Crystal & Symmetry & Theory & Result \\
\hline
monoclinic CuF$_6$HgZn & C2/c, no. 15 & r²SCAN+U & magnitude of e²qQ/h at the Zn site 4.39 MHz; highest zero-field quadrupole resonance frequency of the Zn nuclei 1.25 MHz \\
Cu3AsS & P21/m & r²SCAN & magnitude of e²qQ/h at the S site 4.82 MHz; highest zero-field quadrupole resonance frequency of the S nuclei 2.44 MHz \\
La7GaBi2N2 & I4/mmm & r²SCAN+rVV10 & magnitude of e²qQ/h at the Bi site 133 MHz; highest zero-field quadrupole resonance frequency of the Bi nuclei 22.2 MHz; EFG V$_{zz}$ (N) 0.43 ×10²¹ V/m²; quadrupole asymmetry parameter for nitrogen 0.00; magnitude of e²qQ/h at the N site 0.211 MHz; highest zero-field quadrupole resonance frequency of the N nuclei 0.158 MHz \\
K2HfBr4Cl2 & C2/m & r²SCAN+rVV10 & magnitude of e²qQ/h at the Hf site 979 MHz; highest zero-field quadrupole resonance frequency of the Hf nuclei 209 MHz; EFG V$_{zz}$ (Br) 11.7 ×10²¹ V/m²; quadrupole asymmetry parameter for bromine 0.28; magnitude of e²qQ/h at the Br site 87.6 MHz; highest zero-field quadrupole resonance frequency of the Br nuclei 44.3 MHz \\